[DLPNO-CCSD(T)/CBS//B3LYP-D4 plus ωB97M-V/SMD solvation] aqueous cleavage of the Si-O bond of Si(CH3)2(OH)-OH (a cluster model of a low-k organosilicate) by OH⁻, associative pathway, 3 additional explicit waters, etchant concentration 1 mol/L (remark: this method missed its lab check): Gibbs energy barrier at 25 °C (largest rise from the reactants or any minimum reached first) = 65.0 kJ/mol, log10 of the Eyring rate per bond in s⁻¹ (25 °C, 1 mol/L of etchant) = 1.4
[DLPNO-CCSD(T)/CBS//B3LYP-D4 plus ωB97M-V/SMD solvation] the aqueous cleavage of the Si-N bond of Si(NH2)3-NH2 (a cluster model of silicon nitride) by OH⁻, no further explicit waters, etchant at 1 mol/L, associative path (remark: this method missed its lab check; with so few waters the barrier may be far off; ωB97M-V's Si-N barriers are far below those from measured etch rates): Gibbs energy barrier at 25 °C (largest rise from the reactants or any minimum reached first) = 76.5 kJ/mol, log10 of the Eyring rate per bond in s⁻¹ (25 °C, 1 mol/L of etchant) = -0.6
[HSE06-D3(BJ)//r²SCAN+rVV10] (110) surface of MgF2, ligand transfer F* + In(CH3)3 → CH3* + InF(CH3)2, which hands CH3 to a top Mg atom (originally bonded to 5 F), in-plane supercell area: 1.58 nm2 (remark: not checked against measurements; the ligand ends on another atom): reaction energy (from the separated reactants to the separated products) = 1.68 eV
[r²SCAN molecular dynamics] H/Mo(110) at a coverage of 28.6 atoms/nm², recoil ejection of H from the surface, individual trajectory of hydrogen recoiling perpendicularly outward from the very top of the slab, initial kinetic energy 2.838 eV, 1 H–Mo bond to the surface, 0 K, 0.84 nm² cell: kinetic energy of the H along the normal (at 2.45 fs) = 1.93 eV, kinetic energy of the H along the normal (at 5.79 fs) = 0.79 eV, kinetic energy of the H along the normal (at 10.91 fs) = 0.33 eV, kinetic energy of the H along the normal (at 18.14 fs) = 0.16 eV, kinetic energy of the H along the normal (at 28.68 fs) = 0.11 eV, kinetic energy of the H along the normal (at 40.38 fs) = 0.09 eV
[HISS] wurtzite GaN in P63mc, Li on Ga's site next to Sc on Ga's site, net spin 1 μB at charge -1 and 0 μB at charge -2 (remark: such barriers missed their lab check, and real ones can be far lower): classical capture barrier from the configuration-coordinate curves (electron capture at charge -1) = 0.74 eV, Marcus capture barrier (electron capture at charge -1) = 0.80 eV, Marcus capture barrier (hole capture at charge -2) = 0.14 eV
[r²SCAN+rVV10 with HSE06 band edges] zinc-blende CdTe in F-43m, H on Te's site, in the growth that favours it most, with chemical potentials relative to the elements of -0.71 eV for H and -1.03 eV for Te (remark: not checked against measurements): formation energy with Fermi level at valence band top (charge +1) = 1.40 eV, formation energy with Fermi level at valence band top (charge -1) = 3.83 eV, formation energy with Fermi level at valence band top (charge -2) = 5.92 eV, formation energy with Fermi level in mid gap = 2.19 eV
[r²SCAN+rVV10] hydroxylated monoclinic HfO2(-111), with 2.3 terminal OH and 2.3 bridging OH per nm², S atom (in COS; bonded to C, and to Hf of the surface) of reacted COS (turned into CHO2S (with OH from the slab, on Hf)), coverage 0.76 per nm² (remark: other products may be lower): bond length S-C = 1.71 Å, bond length S-Hf (to the surface) = 2.80 Å, height above the adsorbate-free surface's top heavy atom = 0.8 Å
[HSE06 on r²SCAN geometries] amorphous ternary oxide containing indium and gallium in a mole ratio of 1 to 2, O atom (bonded to 2 In and 2 Ga; 2.73 Å from the defect) at an O vacancy (charge +2; the missing O was bonded to 2 In and 1 Ga; nearest metals In at 2.2 Å, In at 2.3 Å, Ga at 2.8 Å, Ga at 3.3 Å and Ga at 3.5 Å) (remark: such values missed their lab check; a learned potential made the glass; includes a lasting rearrangement of the glass; the sign means little, as η is near 1): quadrupole coupling C_Q of ¹⁷O = 4.02 MHz
[HISS] 2H-aluminum nitride, Re substituting for Al (ReAl), net magnetization 0 μB (q = +4), 1 μB (q = +3) (remark: an unsure charge correction; such values missed their lab check): emission width at 0 K (electron capture at charge +4) = 0.58 eV
[HISS] SiO2 on Si(001), model 2, Si dangling bond (backed by three Si, a model of the Pb1 centre) with added H near the interface, 1.1 Å from interface 2 on the Si side (remark: one site in one model; a lower structure may be missing; the same calculation in HSE06 missed its lab check): binding energy (positive if bound) relative to a free H atom (charge 0 before and after) = 3.37 eV, binding energy (positive if bound) relative to a free H atom (Fermi level at the VBM of Si) = 3.22 eV, binding energy (positive if bound) relative to a free H atom (Fermi level at mid-gap of Si) = 3.37 eV, binding energy (positive if bound) relative to a free H atom (Fermi level at the CBM of Si) = 3.37 eV
[HSE06 on r²SCAN geometries] Ge (germanium) in Fd-3m, Hf substituting for Ge at the Lomer dislocation, Burgers vector 1/2⟨110⟩, line along ⟨110⟩, glide plane (001), core structure: 5/7 ring, one defect per 16.1 Å of line (remark: the same calculation in r2SCAN missed its lab check in Si; may be much too strong, as the cell's other dislocations add to the shear; an electronic state is unsure; the crystal between the cell's cores is strongly sheared): binding energy to the dislocation (positive if they attract, Fermi level 0.05 eV above the valence band) = 1.36 eV, binding energy to the dislocation (positive if they attract, Fermi level 0.14 eV above the valence band) = 1.36 eV
[HSE06 ΔSCF on r²SCAN geometries] amorphous In-Ga-Zn oxide (In:Ga:Zn = 1:3:6), Zn atom (neighbours O at 1.90, 1.96, 2.03 and 2.06 Å; nearest metal Ga at 2.75 Å; 2.36 Å from the defect) at interstitial H (charge +1; as a hydroxyl; nearest metals Zn at 2.4 Å, Zn at 2.4 Å, Zn at 2.6 Å, Ga at 2.8 Å and Zn at 2.8 Å) (remark: not checked against measurements; a learned potential made the glass; includes a lasting rearrangement of the glass; without the cell's charged background, about 0.2 eV higher per unit of positive charge): core-level Zn 2p binding-energy shift (relative to its element's mean in the defect-free film) = 0.30 eV